Computed values

| Crystal | System | experiment | Theory | Remark | Result |
|---|---|---|---|---|---|
| Hg0.125Zn0.875Se0.5625Te0.4375/ZnSe1−xTex (x = 0.5) interface, pseudomorphic on InP(001) | - | - | HSE06 + SOC | - | CBM of ZnSe0.5Te0.5 relative to Hg0.125Zn0.875Se0.5625Te0.4375 0.385 eV; VBM of Hg0.125Zn0.875Se0.5625Te0.4375 relative to ZnSe0.5Te0.5 -0.005 eV; calculated energy gap of Hg0.125Zn0.875Se0.5625Te0.4375 1.558 eV; calculated energy gap of ZnSe0.5Te0.5 1.938 eV |
| c-BN(110) with an YZn(110) overlayer | - | - | r²SCAN+rVV10 | - | d_min (film–substrate) 2.47 Å; interface dipole potential step ΔV -1.19 eV |
| Sb2Se3(100) with a PdHg(110) overlayer | - | - | r²SCAN+rVV10 | this method failed a lab check: work of separation | W_sep 0.63 J/m2 |
| LaRh2/c-BN(001) metal-semiconductor junction | - | - | r²SCAN with HSE06 band edges | this method failed its lab check | electron injection barrier 3.68 eV; hole injection barrier 2.10 eV |
| triclinic HfZrO4(001) [baddeleyite (001)] on Ca2ZnN2(001) | - | - | r²SCAN+rVV10 with HSE06 band edges | - | VBM of HfZrO4 relative to Ca2ZnN2 -2.76 eV; CBM of HfZrO4 relative to Ca2ZnN2 1.01 eV |
| MoO3(100) with a Pt6Si5(001) overlayer | - | - | r²SCAN+rVV10 | - | d_min (film–substrate) 1.63 Å; interface dipole potential step ΔV -1.53 eV |
| perovskite CaSnO3(010) on SrTiO3(100) | - | - | r²SCAN+rVV10 with dielectric-dependent hybrid r²SCAN band edges | this method missed its lab check | VBM of CaSnO3 relative to SrTiO3 -1.11 eV; CBM of CaSnO3 relative to SrTiO3 0.58 eV |
| selenium substituting for nitrogen at the Pd(001)/GaN(0001) interface | 1.42×10¹⁴ per cm² | - | r²SCAN | a lone dopant may differ; an idealized interface; this method failed its lab check on Si and Ge | ΔΦBn (doped − undoped) -0.18 eV |
| interfacial tin impurity on silicon lattice sites, TiN(001) on Si(001) | 1.35×10¹⁴ per cm² | - | HSE | an idealized interface; the same calculation in r2SCAN failed its lab check | Schottky barrier height for electrons 0.67 eV; ΦBp 0.48 eV |
| crystalline Zr3WN4 gate electrode on amorphous HfO2, with 2 O/nm² at the interface | - | - | r²SCAN with HSE06 band edges | a learned potential made the glass; doubtful | hole injection barrier 4.147 eV |
| SnO(001) with a ZrN(100) overlayer | - | - | r²SCAN+rVV10 | - | d_min (film–substrate) 3.29 Å; interface dipole potential step ΔV -1.53 eV |
| cubic GeTe(100) with an AlP(110) overlayer | - | - | r²SCAN+rVV10 | - | W_sep 0.62 J/m2; d_min (film–substrate) 2.42 Å; interface dipole potential step ΔV 0.00 eV |
| ScSi/Si(110) metal-semiconductor junction, with interfacial Ir | - | - | r²SCAN with HSE06 band edges | this method failed its lab check | electron injection barrier 0.49 eV; hole injection barrier 0.63 eV |
| Cu(001)/SiC(110) (zinc blende type) | - | Cu on SiC: Schottky barrier for electrons 1.3 eV (300 K, n-type; average where reported values spread) | r²SCAN+rVV10 with HSE06 band edges | - | electron injection barrier 0.70 eV |
| AlGaAs2(100) [zincblende (110)] with a Pd2B(110) overlayer | - | - | r²SCAN+rVV10 | - | d_min (film–substrate) 2.46 Å; interface dipole potential step ΔV -0.18 eV |
| amorphous HfxSi1−xO2 (x = 0.9) on an InAs substrate | - | - | dielectric-dependent PBE0 | a learned potential made the glass; this method failed its lab check | calculated energy gap of the insulator 6.479 eV |